{"compound": "Pb2TaRuO6", "space_group": "R-3", "system": "(11-20) surface, 11.3 Å film", "method": "r2SCAN", "surface energy [J/m²]": 1.22}
{"compound": "Au-Cu compound Au₃Cu", "space_group": "I4/mmm", "system": "(100) facet, 4.0 Å thick film", "method": "r2SCAN", "surface energy [J/m²]": 1.20}
{"compound": "Co-Ga-Al compound Co₆GaAl₅", "space_group": "Cmmm", "system": "(010) facet, 12.0 Å thick film", "method": "r2SCAN+rVV10", "surface energy [J/m²]": 2.65}
{"compound": "Co2PtNi", "space_group": "I4/mmm", "system": "(100) surface, 3.6 Å film", "method": "EAM (force field)", "surface energy [J/m²]": 2.48}
{"compound": "NiCu5", "space_group": "Amm2", "system": "(010) surface, 3.8 Å film", "method": "EAM (force field)", "surface energy [J/m²]": 2.39}
{"compound": "Ca-Pd-Au-Ag compound CaPdAuAg", "space_group": "I4̄m2", "system": "(100) facet, 8.3 Å thick film", "method": "HSE06", "remark": "doubtful: it includes the strain energy of another functional's geometry", "surface energy [J/m²]": 0.81}
{"compound": "Hf-Zr-Co compound HfZr₂Co₃", "space_group": "P3̄m1", "system": "(101̄0) facet, 11.5 Å thick film", "method": "HISS", "remark": "doubtful: it includes the strain energy of another functional's geometry", "surface energy [J/m²]": 2.65}
{"compound": "RhInBi", "space_group": "F-43m", "system": "(110) surface, 16.0 Å film", "method": "HSE06", "remark": "doubtful: it includes the strain energy of another functional's geometry", "surface energy [J/m²]": 0.79}
{"compound": "RbNaCdO₂ (rubidium sodium cadmium oxide)", "space_group": "C2/c", "system": "(001) facet, 7.2 Å thick film", "method": "PBEsol", "surface energy [J/m²]": 0.48}
{"compound": "Mg5Pt6In", "space_group": "Immm", "system": "(001) surface, 18.8 Å film", "method": "PBEsol", "surface energy [J/m²]": 1.66}
{"compound": "Ti3W", "space_group": "Cmcm", "system": "(001) surface, 4.4 Å film", "method": "TM", "remark": "doubtful: it includes the strain energy of another functional's geometry", "surface energy [J/m²]": 2.36}
{"compound": "Ti₂Nb₃N₅ (titanium niobium nitride)", "space_group": "C2/m", "system": "(001) facet, 4.8 Å thick film", "method": "PBEsol", "surface energy [J/m²]": 2.18}
{"compound": "KTlI₂ (potassium thallium iodide)", "space_group": "R3̄m", "system": "(112̄0) facet, 12.3 Å thick film", "method": "PBEsol", "surface energy [J/m²]": 0.17}
{"compound": "ZrInSeS (112̄0)", "space_group": "R3m", "system": "3.6 Å thick film", "method": "r2SCAN", "surface energy [J/m²]": 0.49}
{"compound": "Rb₂PdH₂ (rubidium palladium hydride)", "space_group": "I4/mmm", "system": "(001) facet, 12.7 Å thick film", "method": "MACE-MPA-0 (machine-learned potential)", "surface energy [J/m²]": 0.12}
{"compound": "Mg4YPt2", "space_group": "P42/mnm", "system": "(001) surface, 11.1 Å film", "method": "TM", "remark": "doubtful: it includes the strain energy of another functional's geometry", "surface energy [J/m²]": 1.28}
{"compound": "CaNi2SiAs", "space_group": "I4mm", "system": "(100) surface, 4.0 Å film", "method": "HSE06", "remark": "doubtful: it includes the strain energy of another functional's geometry", "surface energy [J/m²]": 1.13}
{"compound": "TaAl6", "space_group": "I4/mmm", "system": "(101) surface, 8.4 Å film", "method": "MS-B86bl", "remark": "doubtful: it includes the strain energy of another functional's geometry", "surface energy [J/m²]": 1.46}
{"compound": "Pd-Ag-Sn compound Pd₃Ag₂Sn", "space_group": "P2/m", "system": "(001) facet, 20.8 Å thick film", "method": "HSE06", "remark": "doubtful: it includes the strain energy of another functional's geometry", "surface energy [J/m²]": 0.97}
{"compound": "TaWO₄ (tantalum tungsten oxide)", "space_group": "Pmn2₁", "system": "(100) facet, 8.3 Å thick film", "method": "LDA", "remark": "doubtful: it includes the strain energy of another functional's geometry", "surface energy [J/m²]": 1.88}
{"compound": "Mg4Sc3Ag", "space_group": "P4/mmm", "system": "(110) surface, 4.9 Å film", "method": "LDA", "remark": "doubtful: it includes the strain energy of another functional's geometry", "surface energy [J/m²]": 1.19}
{"compound": "Ag-Zn compound AgZn₄", "space_group": "C2/m", "system": "(100) facet, 11.8 Å thick film", "method": "PBEsol", "surface energy [J/m²]": 0.87}
{"compound": "Ti-Ni-Cu compound TiNi₂Cu", "space_group": "P4/mmm", "system": "(110) facet, 6.4 Å thick film", "method": "PBEsol", "surface energy [J/m²]": 1.95}
{"compound": "InAl₃As₂Sb₂ (112̄0)", "space_group": "P3m1", "system": "10.6 Å thick film", "method": "optB88-vdW", "remark": "doubtful: it includes the strain energy of another functional's geometry", "surface energy [J/m²]": 0.48}
{"compound": "CoPtCu", "space_group": "I4mm", "system": "(100) surface, 6.7 Å film", "method": "PET-OMat-S (machine-learned potential)", "surface energy [J/m²]": 1.98}
{"compound": "YPd7Si2", "space_group": "I4/mmm", "system": "(100) surface, 4.0 Å film", "method": "PBEsol", "surface energy [J/m²]": 1.71}
{"compound": "SrCuSF", "space_group": "P4/nmm", "system": "(100) surface, 5.8 Å film", "method": "HSE06", "surface energy [J/m²]": 0.70}
{"compound": "Ba2Se3", "space_group": "Cmc21", "system": "(010) surface, 4.4 Å film", "method": "HSE12", "remark": "doubtful: it includes the strain energy of another functional's geometry", "surface energy [J/m²]": 0.17}
{"compound": "YAu8Al2", "space_group": "C2/m", "system": "(110) surface, 4.0 Å film", "method": "SG4", "remark": "doubtful: it includes the strain energy of another functional's geometry", "surface energy [J/m²]": 1.15}
{"compound": "Co-Ni-Cu compound CoNi₃Cu₃", "space_group": "R3m", "system": "(112̄0) facet, 6.2 Å thick film", "method": "EAM (force field)", "surface energy [J/m²]": 1.93}
{"compound": "SrRuNiSi₂ (strontium ruthenium nickel silicide)", "space_group": "I4̄m2", "system": "(100) facet, 4.0 Å thick film", "method": "MACE-MPA-0 (machine-learned potential)", "surface energy [J/m²]": 1.31}
{"compound": "Na₂Ta₂SeS₃ (112̄0)", "space_group": "P3m1", "system": "5.1 Å thick film", "method": "r2SCAN", "remark": "doubtful: it includes the strain energy of another functional's geometry", "surface energy [J/m²]": 1.06}